1. Ru2Ir (space group Cm): DFT-r2SCAN interband part of Im ε(ω) at a photon energy of 3 eV 32, interband part of Im ε(ω) at a photon energy of 5 eV 9.0
2. Zr2TiAgC (space group P4/mmm): DFT-r2SCAN interband part of Im ε(ω) at a photon energy of 3 eV 13, interband part of Im ε(ω) at a photon energy of 5 eV 10
3. IrPd3B2 (space group C2/m): DFT-r2SCAN interband part of Im ε(ω) at a photon energy of 0.5 eV 59, interband part of Im ε(ω) at a photon energy of 0.75 eV 40, interband part of Im ε(ω) at a photon energy of 1 eV 38, interband part of Im ε(ω) at a photon energy of 1.25 eV 31, interband part of Im ε(ω) at a photon energy of 1.5 eV 22, interband part of Im ε(ω) at a photon energy of 2 eV 18
4. FeRh2Zn (space group P4/mmm): DFT-r2SCAN interband part of Im ε(ω) at a photon energy of 3 eV 18, interband part of Im ε(ω) at a photon energy of 5 eV 5.5
5. dichromium phosphide (space group P-62m): DFT-r2SCAN interband part of Im ε(ω) at a photon energy of 0.5 eV 29, interband part of Im ε(ω) at a photon energy of 0.75 eV 37, interband part of Im ε(ω) at a photon energy of 1 eV 29, interband part of Im ε(ω) at a photon energy of 1.25 eV 21, interband part of Im ε(ω) at a photon energy of 1.5 eV 16, interband part of Im ε(ω) at a photon energy of 2 eV 15
6. Pd12Ga3Sn (space group P4/mmm): DFT-r2SCAN interband part of Im ε(ω) at a photon energy of 0.5 eV 36, interband part of Im ε(ω) at a photon energy of 0.75 eV 23, interband part of Im ε(ω) at a photon energy of 1 eV 22, interband part of Im ε(ω) at a photon energy of 1.25 eV 30, interband part of Im ε(ω) at a photon energy of 1.5 eV 35, interband part of Im ε(ω) at a photon energy of 2 eV 33
7. Ca3CuAl3Sn2 (space group P-62m): DFT-r2SCAN interband part of Im ε(ω) at a photon energy of 0.5 eV 9.5, interband part of Im ε(ω) at a photon energy of 0.75 eV 22, interband part of Im ε(ω) at a photon energy of 1 eV 60, interband part of Im ε(ω) at a photon energy of 1.25 eV 39, interband part of Im ε(ω) at a photon energy of 1.5 eV 25, interband part of Im ε(ω) at a photon energy of 2 eV 24
8. MgPd8 (space group I4/mmm): DFT-r2SCAN interband part of Im ε(ω) at a photon energy of 3 eV 9.4, interband part of Im ε(ω) at a photon energy of 5 eV 5.3